Relaxed structures from a DFT study of these cases:
- a Ga vacancy with added H near the interface of Al2SiO5 on GaN(0001)
- a Ga vacancy near the interface of Al2SiO5 on GaN(0001)

They can include metastable forms and reference structures, such as a clean host or a free molecule. Learned potentials proposed many of the starting structures, and made any amorphous part.

A periodic cell (Al30Ga74H5N75O76Si15, charge +1, net moment 3 μB), relaxed in HSE06:
275
Lattice="11.4785 0 0 -0.4415 11.47 0 0.5053 -0.5656 23.5528" pbc="T T T"
N 3.588 0.927 0.031
N 0.995 10.139 0.046
N 0.47 1.665 0.063
N 2.698 3.964 0.094
N 8.076 5.553 0.082
N 10.285 7.848 0.068
N 7.239 8.605 0.052
N 9.382 10.874 0.079
Ga 8.46 0.727 0.49
Ga 5.385 1.493 0.489
Ga 7.576 3.731 0.536
Ga 3.636 7.538 0.527
Ga 10.687 3.005 0.641
Ga 4.51 4.514 0.575
Ga 1.419 5.298 0.622
Ga 9.878 6.007 0.606
Ga 6.698 6.826 0.62
Ga 5.851 9.837 0.551
Ga 2.817 10.559 0.585
Ga 2.244 2.191 0.685
Ga 0.586 8.336 0.654
Ga 8.941 9.085 0.716
Ga -0.331 11.382 0.715
N 8.474 0.69 2.479
N 5.398 1.444 2.475
N 7.604 3.737 2.508
N 3.617 7.565 2.537
N 5.85 9.887 2.52
N 2.294 2.191 2.613
N 10.692 2.981 2.592
N 4.513 4.498 2.556
N 1.427 5.296 2.576
N 9.832 6.041 2.567
N 6.727 6.812 2.587
N 0.562 8.337 2.589
N 8.953 9.104 2.635
N 2.758 10.623 2.553
N -0.343 11.38 2.636
Ga 5.842 3.224 3.141
Ga 4.947 6.29 3.141
Ga 6.719 0.191 3.16
Ga 3.647 0.927 3.189
Ga 0.53 1.702 3.242
Ga 8.915 2.467 3.165
Ga 2.745 3.996 3.174
Ga 11.145 4.766 3.205
Ga 8.056 5.519 3.157
Ga 1.879 7.062 3.215
Ga 10.276 7.819 3.223
Ga 7.161 8.605 3.179
Ga 4.084 9.35 3.155
Ga 1.007 10.118 3.229
Ga 9.354 10.901 3.216
N 6.724 0.187 5.13
N 8.928 2.464 5.128
N 5.844 3.228 5.106
N 2.739 3.991 5.138
N 8.059 5.517 5.12
N 4.952 6.293 5.136
N 7.161 8.609 5.136
N 4.078 9.362 5.126
N 3.636 0.936 5.156
N 0.542 1.697 5.193
N 11.149 4.759 5.157
N 1.866 7.06 5.166
N 10.269 7.831 5.177
N 0.994 10.122 5.184
N 9.369 10.895 5.167
Ga 7.604 3.735 5.749
Ga 4.513 4.505 5.701
Ga 6.725 6.806 5.683
Ga 3.644 7.574 5.728
Ga 11.578 -0.088 5.819
Ga 8.487 0.692 5.784
Ga 5.397 1.458 5.768
Ga 2.313 2.212 5.799
Ga 10.691 2.977 5.777
Ga 1.434 5.272 5.781
Ga 9.824 6.036 5.761
Ga 0.557 8.344 5.816
Ga 8.928 9.106 5.779
Ga 5.832 9.873 5.772
Ga 2.759 10.624 5.809
N 4.446 4.289 7.64
N 6.955 6.878 7.611
N 8.499 0.69 7.74
N 5.384 1.463 7.725
N 10.698 2.977 7.734
N 7.607 3.729 7.714
N 1.434 5.276 7.74
N 9.846 6.036 7.712
N 3.477 7.732 7.657
N 8.935 9.107 7.741
N 5.824 9.881 7.738
N 11.57 -0.094 7.788
N 2.3 2.205 7.779
N 0.561 8.363 7.777
N 2.747 10.629 7.783
Ga 6.725 0.206 8.345
Ga 8.094 5.493 8.321
Ga 3.64 0.935 8.412
Ga 0.517 1.694 8.392
Ga 8.946 2.468 8.374
Ga 5.866 3.224 8.39
Ga 2.701 4 8.423
Ga 11.152 4.752 8.358
Ga 1.84 7.04 8.416
Ga 10.265 7.827 8.356
Ga 7.161 8.642 8.38
Ga 9.357 10.88 8.422
Ga 4.086 9.382 8.455
Ga 0.989 10.143 8.469
H 4.817 6.225 9.471
N 8.068 5.544 10.233
N 6.709 0.229 10.268
N 8.947 2.494 10.334
N 5.814 3.27 10.322
N 11.166 4.756 10.307
N 1.886 7.053 10.334
N 10.296 7.813 10.29
N 7.13 8.574 10.303
N 3.638 0.92 10.382
N 0.499 1.695 10.354
N 2.732 4.008 10.376
N 4.067 9.302 10.393
N 9.306 10.862 10.4
N 4.918 6.257 10.485
N 0.973 10.175 10.48
Ga 2.278 2.198 10.896
Ga 7.602 3.791 10.872
Ga 9.832 6.042 10.857
Ga 6.738 6.785 10.894
Ga 0.562 8.332 10.945
Ga 5.839 9.893 10.919
Ga 8.438 0.718 10.968
Ga 5.402 1.461 10.95
Ga 10.699 3.007 10.984
Ga 1.42 5.302 10.989
Ga 8.91 9.025 11
Ga 11.481 -0.059 11.051
Ga 4.484 4.467 11.092
Ga 2.801 10.601 11.122
Ga 3.593 7.556 11.162
H 9.01 8.647 12.48
O 6.005 10.369 12.619
O 7.565 3.83 12.712
O 9.788 5.67 12.693
O 6.843 6.404 12.672
O 0.924 8.189 12.741
O 8.345 1.089 12.832
O 5.451 1.827 12.802
O 2.229 2.089 12.751
O 11.082 0.381 12.898
O 11.103 3.159 12.881
O 4.145 4.153 12.939
O 1.173 5.448 12.878
O 3.538 7.083 12.919
O 3.288 10.421 12.88
Al 7.11 2.261 13.427
Al 0.611 1.779 13.524
Al 11.121 4.828 13.507
Al 8.195 5.431 13.514
Al 3.857 2.224 13.62
Al 2.152 6.619 13.832
Al 9.501 0.186 13.888
O 8.142 10.091 14.002
Si 6.458 10.081 14.1
Si 0.541 8.807 14.18
Al 6.355 7.038 14.282
O 1.332 10.182 14.448
Si 2.864 10.776 14.381
Si 4.283 4.745 14.474
O 10.486 8.873 14.477
O 3.448 0.873 14.636
O 8.125 7.028 14.612
O 5.947 8.645 14.601
O 5.566 5.59 14.834
O 8.798 4.474 14.862
Al 8.83 8.63 14.852
O 7.113 2.407 15.094
O 4.094 3.233 15.15
O 2.959 5.495 15.123
O 1.148 7.526 15.072
O 6.487 -0.29 15.172
O 0.786 1.727 15.193
O 11.206 5.247 15.277
O 9.722 0.763 15.46
O 3.558 10.272 15.838
Si 9.778 4.756 16.04
Al 0.1 6.758 16.444
O 8.601 9.235 16.414
Al 1.085 0.844 16.582
Si 6.684 2.437 16.592
Al 5.619 -0.377 16.656
Al 3.65 2.403 16.776
O 5.321 1.517 16.851
O 10.112 3.376 16.869
O 0.781 10.597 16.883
Al 9.498 1.346 17.016
O 1.773 3.511 16.994
Al 2.777 5.041 16.997
O 9.699 6.116 16.956
O 6.606 3.888 17.233
O 2.709 0.986 17.306
O 1.467 6.191 17.427
O 11.166 8.168 17.384
Al 2.664 10.639 17.386
O 7.79 1.614 17.541
Al 11.712 3.244 17.717
O 3.892 6.606 17.708
O 4.015 3.888 17.763
O 6.709 6.776 17.752
Si 8.146 9.7 17.834
O 6.537 10.134 17.773
O 11.31 1.391 17.882
Si 0.402 9.434 17.966
O 9.377 -0.284 18.226
Al 8.432 6.733 18.233
O 2.03 9.058 18.187
O 4.217 10.8 18.209
Si 5.319 6.896 18.538
Al 2.417 7.332 18.457
Al 5.568 4.085 18.609
O 8.451 8.443 18.817
O 11.321 4.101 19.174
Al 5.442 10.059 19.221
O 11.253 10.198 19.204
Al 10.757 0.148 19.253
O 8.836 5.311 19.272
O 4.965 8.302 19.286
Al 7.543 1.729 19.401
O 9.166 2.545 19.47
O 5.379 5.585 19.564
O 6.201 2.817 19.651
Si 9.765 4.091 19.669
O 7.1 0.079 19.977
O 2.073 6.965 20.058
O 10.689 0.902 20.902
O 5.353 10.021 21.081
O 1.745 -0.372 21.311
O 1.421 2.569 21.317
O 10.126 3.82 21.297
O 2.326 4.727 21.32
O 9.394 7.3 21.311
O 7.663 1.977 21.352
O 4.611 2.62 21.424
O 6.352 7.492 21.359
O 2.928 9.043 21.376
O 8.038 9.844 21.352
Al 9.439 2.145 21.528
Si 6.241 2.935 21.516
O 6.691 4.479 21.513
Al 5.663 5.873 21.513
O 0.302 6.032 21.485
Si 2.41 6.356 21.503
O 4.047 6.678 21.519
Al 4.607 8.434 21.53
O 0.234 8.65 21.462
Si 6.757 10.795 21.479
Al 0.466 4.233 21.576
Al 7.931 8.13 21.702
Al 0.834 0.992 21.759
Al 3.051 3.208 21.799
Si 1.52 9.593 21.823
Si 10.879 7.318 21.864
H 4.041 0.364 22.565
H 8.543 5.002 22.616
H 9.893 10.231 22.615
N 7.181 -0.344 23.253
N 9.47 1.932 23.428
N 6.317 2.69 23.424
N 2.314 6.525 23.379
N 11.693 4.171 23.518
N 5.475 5.717 23.544
N 4.63 8.741 23.501

A periodic cell (Al30Ga74H5N75O76Si15, net moment 2 μB), relaxed in HSE06:
275
Lattice="11.4785 0 0 -0.4415 11.47 0 0.5053 -0.5656 23.5528" pbc="T T T"
N 3.588 0.929 0.034
N 0.995 10.14 0.047
N 0.471 1.666 0.064
N 2.698 3.965 0.091
N 8.077 5.554 0.08
N 10.284 7.849 0.069
N 7.238 8.607 0.051
N 9.383 10.875 0.081
Ga 8.46 0.728 0.497
Ga 5.385 1.497 0.499
Ga 7.574 3.733 0.545
Ga 3.638 7.538 0.536
Ga 10.687 3.004 0.649
Ga 4.51 4.516 0.581
Ga 1.421 5.298 0.632
Ga 9.877 6.008 0.615
Ga 6.697 6.826 0.625
Ga 5.85 9.838 0.559
Ga 2.818 10.562 0.595
Ga 2.245 2.196 0.696
Ga 0.587 8.336 0.659
Ga 8.939 9.085 0.723
Ga -0.33 11.384 0.722
N 8.473 0.691 2.48
N 5.399 1.45 2.478
N 7.601 3.739 2.509
N 4.513 4.5 2.547
N 3.617 7.566 2.532
N 5.849 9.889 2.522
N 2.296 2.196 2.617
N 10.692 2.981 2.594
N 1.43 5.296 2.579
N 9.832 6.042 2.569
N 6.727 6.813 2.582
N 0.562 8.338 2.59
N 8.952 9.105 2.637
N 2.758 10.625 2.556
N -0.342 11.383 2.638
Ga 6.716 0.195 3.17
Ga 3.648 0.932 3.201
Ga 8.912 2.47 3.173
Ga 5.834 3.234 3.167
Ga 2.757 4.002 3.201
Ga 11.148 4.767 3.214
Ga 8.053 5.521 3.167
Ga 4.946 6.287 3.159
Ga 1.882 7.062 3.223
Ga 10.276 7.819 3.231
Ga 7.159 8.604 3.189
Ga 4.083 9.348 3.166
Ga 1.007 10.119 3.238
Ga 9.354 10.903 3.224
Ga 0.534 1.705 3.253
N 6.721 0.19 5.132
N 8.928 2.465 5.13
N 5.837 3.24 5.117
N 2.748 3.998 5.149
N 8.057 5.518 5.121
N 4.951 6.293 5.121
N 7.16 8.609 5.139
N 4.078 9.361 5.128
N 3.636 0.938 5.159
N 0.544 1.699 5.198
N 11.147 4.76 5.159
N 1.867 7.061 5.166
N 10.269 7.83 5.18
N 0.994 10.122 5.187
N 9.369 10.895 5.17
Ga 6.711 6.8 5.696
Ga 3.653 7.564 5.741
Ga 11.58 -0.085 5.827
Ga 8.485 0.693 5.79
Ga 5.396 1.472 5.785
Ga 2.319 2.224 5.818
Ga 10.69 2.978 5.785
Ga 7.595 3.736 5.76
Ga 4.514 4.521 5.829
Ga 1.439 5.269 5.792
Ga 9.82 6.034 5.77
Ga 0.561 8.341 5.823
Ga 8.926 9.104 5.787
Ga 5.831 9.875 5.779
Ga 2.763 10.626 5.816
N 6.95 6.875 7.612
N 8.499 0.685 7.742
N 5.391 1.467 7.733
N 10.694 2.972 7.737
N 7.603 3.722 7.717
N 4.498 4.496 7.717
N 1.433 5.268 7.741
N 9.844 6.03 7.717
N 3.484 7.727 7.657
N 8.935 9.104 7.745
N 5.828 9.882 7.741
N 11.57 -0.096 7.793
N 2.297 2.209 7.786
N 0.561 8.358 7.781
N 2.749 10.627 7.786
Ga 6.717 0.215 8.345
Ga 8.079 5.487 8.313
Ga 3.644 0.946 8.402
Ga 0.529 1.699 8.389
Ga 8.934 2.469 8.37
Ga 5.793 3.299 8.355
Ga 2.801 4.032 8.382
Ga 11.162 4.746 8.354
Ga 1.856 7.029 8.404
Ga 10.266 7.821 8.355
Ga 7.157 8.634 8.379
Ga 9.357 10.877 8.421
Ga 4.089 9.372 8.451
Ga 0.992 10.139 8.466
H 4.825 6.152 9.462
N 8.068 5.539 10.231
N 6.71 0.222 10.273
N 8.946 2.49 10.334
N 5.812 3.262 10.317
N 11.165 4.752 10.308
N 1.887 7.05 10.329
N 10.297 7.808 10.293
N 7.133 8.569 10.305
N 3.637 0.916 10.378
N 0.498 1.69 10.356
N 2.734 4.002 10.369
N 4.068 9.299 10.392
N 9.306 10.857 10.402
N 4.919 6.248 10.478
N 0.974 10.17 10.481
Ga 9.83 6.034 10.848
Ga 5.402 1.466 10.934
Ga 2.281 2.203 10.88
Ga 7.59 3.784 10.856
Ga 6.729 6.774 10.882
Ga 0.567 8.324 10.938
Ga 5.84 9.888 10.913
Ga 11.483 -0.062 11.044
Ga 8.438 0.716 10.961
Ga 10.698 3.003 10.975
Ga 1.429 5.291 10.966
Ga 8.909 9.019 10.998
Ga 4.484 4.46 11.073
Ga 3.603 7.542 11.142
Ga 2.805 10.601 11.111
H 9.018 8.656 12.482
O 5.999 10.342 12.623
O 2.23 2.083 12.746
O 7.567 3.828 12.704
O 9.79 5.668 12.692
O 6.849 6.409 12.67
O 0.928 8.186 12.744
O 8.34 1.085 12.831
O 5.449 1.819 12.8
O 11.081 0.377 12.899
O 11.103 3.157 12.881
O 4.146 4.149 12.937
O 1.179 5.45 12.868
O 3.544 7.095 12.913
O 3.284 10.441 12.879
Al 7.105 2.261 13.416
Al 0.613 1.776 13.513
Al 11.131 4.829 13.489
Al 8.194 5.427 13.501
Al 3.858 2.23 13.609
Al 2.152 6.63 13.812
Al 9.5 0.188 13.882
O 8.142 10.092 14.004
Si 6.458 10.074 14.103
Si 0.544 8.809 14.18
Al 6.359 7.037 14.276
Si 2.863 10.789 14.378
Si 4.281 4.749 14.464
O 10.491 8.873 14.486
O 1.334 10.184 14.451
O 3.447 0.886 14.646
O 8.13 7.03 14.611
O 5.957 8.642 14.624
O 5.562 5.595 14.832
Al 8.831 8.631 14.847
O 8.769 4.479 14.87
O 7.109 2.401 15.088
O 4.095 3.238 15.148
O 2.956 5.498 15.115
O 1.15 7.527 15.072
O 6.487 -0.293 15.172
O 0.78 1.719 15.187
O 11.197 5.246 15.266
O 9.717 0.757 15.46
O 3.557 10.278 15.836
Si 9.77 4.757 16.028
Al 0.1 6.755 16.436
O 8.607 9.235 16.413
Al 1.081 0.837 16.575
Si 6.679 2.434 16.585
Al 5.615 -0.378 16.652
O 5.317 1.513 16.848
Al 3.645 2.398 16.76
O 10.106 3.371 16.852
O 0.78 10.591 16.883
Al 9.495 1.354 17.009
O 1.77 3.509 16.974
Al 2.776 5.038 16.98
O 9.701 6.112 16.955
O 6.597 3.884 17.229
O 2.702 0.984 17.306
O 1.467 6.185 17.421
O 11.169 8.16 17.389
Al 2.662 10.638 17.385
O 7.785 1.614 17.537
Al 11.709 3.242 17.695
O 3.892 6.603 17.704
O 4.005 3.88 17.759
O 6.711 6.771 17.752
Si 8.148 9.699 17.831
O 6.538 10.133 17.773
O 11.308 1.39 17.875
Si 0.402 9.429 17.967
O 9.374 -0.284 18.228
Al 8.435 6.73 18.23
O 2.03 9.055 18.187
O 4.216 10.797 18.209
Si 5.32 6.892 18.534
Al 2.416 7.325 18.454
Al 5.558 4.079 18.606
O 8.453 8.44 18.813
O 11.318 4.101 19.149
Al 10.756 0.151 19.25
Al 5.442 10.055 19.218
O 11.251 10.199 19.202
O 8.839 5.309 19.272
O 4.967 8.3 19.276
Al 7.543 1.73 19.399
O 9.169 2.544 19.458
O 6.2 2.816 19.648
O 5.374 5.58 19.56
Si 9.771 4.088 19.66
O 7.097 0.082 19.979
O 2.07 6.961 20.057
O 10.691 0.903 20.899
O 5.352 10.018 21.078
O 1.743 -0.373 21.311
O 7.669 1.985 21.346
O 1.421 2.57 21.319
O 10.136 3.815 21.287
O 2.325 4.728 21.32
O 9.393 7.305 21.311
O 8.035 9.844 21.349
O 4.611 2.624 21.419
O 6.352 7.492 21.356
O 2.926 9.042 21.374
Al 9.442 2.146 21.532
Si 6.242 2.938 21.519
O 6.692 4.481 21.506
Al 5.663 5.874 21.518
O 0.295 6.03 21.483
Si 2.412 6.357 21.504
O 4.047 6.68 21.512
Al 4.606 8.436 21.54
O 0.235 8.649 21.463
Si 6.755 10.795 21.48
Al 0.467 4.234 21.591
Al 7.929 8.131 21.706
Al 0.834 0.993 21.762
Al 3.052 3.209 21.802
Si 1.52 9.593 21.827
Si 10.878 7.318 21.868
H 4.042 0.367 22.569
H 8.543 5.002 22.614
H 9.894 10.232 22.617
N 7.179 -0.341 23.251
N 9.47 1.934 23.428
N 6.317 2.691 23.418
N 2.315 6.526 23.376
N 11.693 4.172 23.523
N 5.474 5.718 23.536
N 4.629 8.743 23.501

A periodic cell (Al30Ga74H5N75O76Si15, charge -1, net moment 1 μB), relaxed in HSE06:
275
Lattice="11.4785 0 0 -0.4415 11.47 0 0.5053 -0.5656 23.5528" pbc="T T T"
N 3.587 0.926 0.036
N 0.994 10.137 0.049
N 0.469 1.663 0.066
N 2.695 3.963 0.094
N 8.075 5.551 0.077
N 10.282 7.846 0.071
N 7.236 8.603 0.05
N 9.38 10.871 0.082
Ga 8.459 0.726 0.505
Ga 5.384 1.496 0.505
Ga 7.572 3.733 0.554
Ga 4.509 4.515 0.59
Ga 1.419 5.296 0.641
Ga 9.871 6.006 0.627
Ga 6.695 6.822 0.633
Ga 3.638 7.534 0.55
Ga 5.849 9.833 0.57
Ga 2.816 10.559 0.605
Ga 2.244 2.193 0.702
Ga 10.686 3.001 0.658
Ga 0.584 8.332 0.667
Ga 8.935 9.082 0.732
Ga -0.333 11.381 0.729
N 8.472 0.69 2.481
N 5.398 1.447 2.478
N 7.599 3.739 2.511
N 4.512 4.498 2.547
N 3.618 7.562 2.535
N 5.85 9.885 2.524
N 2.294 2.193 2.619
N 10.69 2.979 2.597
N 1.427 5.294 2.581
N 9.827 6.04 2.574
N 6.724 6.81 2.577
N 0.561 8.334 2.594
N 8.949 9.1 2.64
N 2.758 10.621 2.559
N -0.344 11.379 2.641
Ga 6.715 0.19 3.179
Ga 3.648 0.929 3.21
Ga 8.909 2.471 3.184
Ga 5.834 3.233 3.177
Ga 2.756 4 3.209
Ga 11.143 4.768 3.226
Ga 8.043 5.526 3.194
Ga 4.953 6.284 3.186
Ga 1.883 7.06 3.234
Ga 10.272 7.816 3.246
Ga 7.155 8.592 3.215
Ga 4.085 9.344 3.178
Ga 1.006 10.115 3.248
Ga 9.35 10.897 3.236
Ga 0.531 1.703 3.262
N 6.722 0.189 5.134
N 8.926 2.464 5.133
N 5.837 3.236 5.117
N 2.742 3.993 5.147
N 8.049 5.521 5.131
N 4.955 6.289 5.125
N 7.157 8.605 5.145
N 4.079 9.358 5.132
N 3.636 0.935 5.162
N 0.543 1.695 5.2
N 11.143 4.76 5.164
N 1.868 7.059 5.17
N 10.269 7.828 5.186
N 0.995 10.119 5.192
N 9.369 10.892 5.174
Ga 11.577 -0.09 5.835
Ga 8.485 0.693 5.798
Ga 5.398 1.472 5.795
Ga 2.319 2.221 5.825
Ga 10.688 2.977 5.792
Ga 7.593 3.744 5.774
Ga 4.514 4.523 5.844
Ga 1.437 5.266 5.799
Ga 9.806 6.033 5.792
Ga 6.708 6.804 5.829
Ga 3.664 7.554 5.752
Ga 0.56 8.335 5.832
Ga 8.917 9.097 5.808
Ga 5.838 9.868 5.792
Ga 2.766 10.62 5.825
N 8.506 0.692 7.746
N 5.399 1.454 7.737
N 10.696 2.968 7.741
N 7.604 3.733 7.722
N 4.469 4.443 7.714
N 1.432 5.26 7.746
N 9.85 6.024 7.729
N 6.808 6.848 7.691
N 3.478 7.731 7.66
N 5.843 9.878 7.746
N 11.576 -0.099 7.798
N 2.287 2.189 7.788
N 0.567 8.352 7.787
N 8.952 9.121 7.754
N 2.756 10.621 7.791
Ga 6.726 0.201 8.345
Ga 5.794 3.301 8.346
Ga 8.012 5.562 8.287
Ga 7.159 8.549 8.347
Ga 3.65 0.942 8.398
Ga 0.524 1.692 8.391
Ga 8.927 2.485 8.367
Ga 2.793 4.011 8.378
Ga 11.153 4.75 8.353
Ga 1.859 7.019 8.405
Ga 10.259 7.818 8.351
Ga 4.111 9.364 8.445
Ga 9.357 10.874 8.421
Ga 0.998 10.133 8.466
H 4.875 6.174 9.447
N 8.077 5.538 10.231
N 6.717 0.221 10.275
N 8.95 2.491 10.335
N 5.817 3.258 10.315
N 11.171 4.748 10.312
N 1.893 7.046 10.334
N 10.306 7.806 10.295
N 7.152 8.573 10.309
N 3.642 0.914 10.379
N 0.501 1.686 10.363
N 2.734 3.993 10.371
N 4.079 9.298 10.392
N 9.314 10.862 10.405
N 4.925 6.246 10.47
N 0.982 10.166 10.487
Ga 7.595 3.792 10.841
Ga 9.828 6.031 10.834
Ga 5.409 1.465 10.926
Ga 2.285 2.197 10.879
Ga 6.737 6.776 10.856
Ga 0.573 8.319 10.937
Ga 5.86 9.881 10.902
Ga 11.487 -0.067 11.041
Ga 8.444 0.718 10.953
Ga 10.699 3.001 10.969
Ga 4.489 4.461 11.048
Ga 1.434 5.286 10.958
Ga 8.916 9.019 10.992
Ga 3.618 7.536 11.13
Ga 2.817 10.597 11.103
H 9.069 8.687 12.485
O 5.986 10.337 12.622
O 2.232 2.078 12.749
O 7.571 3.828 12.698
O 9.795 5.67 12.691
O 6.852 6.412 12.661
O 8.341 1.087 12.83
O 5.45 1.819 12.8
O 0.938 8.185 12.754
O 11.083 0.374 12.904
O 11.105 3.157 12.886
O 4.147 4.151 12.928
O 1.186 5.452 12.867
O 3.551 7.101 12.911
O 3.28 10.46 12.882
Al 7.107 2.265 13.408
Al 0.613 1.775 13.51
Al 11.137 4.833 13.477
Al 8.194 5.429 13.483
Al 3.862 2.237 13.601
Al 2.148 6.647 13.797
Al 9.499 0.189 13.875
O 8.138 10.096 14.003
Si 6.453 10.073 14.098
Si 0.548 8.814 14.185
Al 6.361 7.04 14.259
Si 2.863 10.802 14.379
Si 4.278 4.758 14.45
O 10.496 8.881 14.501
O 1.335 10.193 14.457
O 8.132 7.036 14.605
O 5.958 8.642 14.628
O 3.452 0.899 14.659
O 5.557 5.603 14.828
Al 8.83 8.634 14.837
O 8.747 4.49 14.872
O 7.109 2.396 15.084
O 4.096 3.247 15.142
O 2.953 5.504 15.107
O 1.152 7.532 15.079
O 6.484 -0.296 15.173
O 0.777 1.711 15.186
O 11.189 5.247 15.259
O 9.714 0.75 15.459
O 3.554 10.283 15.839
Si 9.761 4.759 16.017
Al 0.099 6.753 16.432
O 8.608 9.234 16.409
Al 5.612 -0.38 16.65
Al 1.075 0.826 16.571
Si 6.674 2.431 16.578
Al 3.638 2.391 16.739
O 5.311 1.51 16.842
O 10.099 3.366 16.834
O 0.777 10.582 16.887
Al 9.488 1.357 17.003
O 1.766 3.507 16.953
Al 2.775 5.034 16.964
O 9.699 6.109 16.954
O 6.588 3.879 17.227
O 2.695 0.98 17.306
O 1.466 6.179 17.418
O 11.17 8.151 17.402
Al 2.66 10.635 17.387
O 7.779 1.61 17.534
Al 11.704 3.238 17.672
O 3.891 6.598 17.699
O 3.996 3.872 17.753
O 6.713 6.764 17.753
Si 8.148 9.695 17.827
O 6.538 10.13 17.774
O 11.304 1.387 17.868
Si 0.401 9.423 17.973
O 9.371 -0.287 18.227
Al 8.435 6.725 18.228
O 2.031 9.05 18.192
O 4.215 10.795 18.21
Si 5.319 6.885 18.531
Al 2.414 7.316 18.453
Al 5.547 4.07 18.602
O 8.454 8.436 18.808
O 11.314 4.098 19.124
Al 10.752 0.153 19.247
Al 5.441 10.048 19.217
O 11.249 10.2 19.203
O 8.841 5.304 19.271
O 4.968 8.295 19.266
Al 7.541 1.73 19.399
O 9.169 2.539 19.445
O 6.195 2.811 19.645
Si 9.775 4.081 19.649
O 5.368 5.573 19.555
O 7.095 0.082 19.983
O 2.067 6.955 20.056
O 10.69 0.902 20.898
O 5.349 10.012 21.075
O 1.739 -0.377 21.312
O 7.672 1.992 21.341
O 1.42 2.568 21.322
O 10.144 3.807 21.276
O 2.322 4.726 21.324
O 9.392 7.305 21.31
O 8.031 9.838 21.344
O 4.609 2.626 21.418
O 6.349 7.49 21.353
O 2.923 9.039 21.373
Al 9.443 2.144 21.538
Si 6.241 2.938 21.523
O 6.691 4.481 21.501
Al 5.66 5.872 21.524
O 0.289 6.026 21.483
Si 2.412 6.356 21.506
O 4.046 6.68 21.507
O 0.234 8.644 21.464
Si 6.752 10.79 21.483
Al 0.467 4.233 21.607
Al 4.603 8.434 21.552
Al 7.926 8.127 21.712
Al 0.833 0.99 21.767
Al 3.05 3.208 21.807
Si 1.518 9.589 21.832
Si 10.875 7.315 21.873
H 4.039 0.361 22.571
H 8.543 5 22.612
H 9.891 10.227 22.619
N 7.178 -0.343 23.249
N 9.47 1.932 23.43
N 6.316 2.69 23.415
N 2.313 6.524 23.376
N 11.69 4.17 23.528
N 5.472 5.716 23.532
N 4.628 8.74 23.503
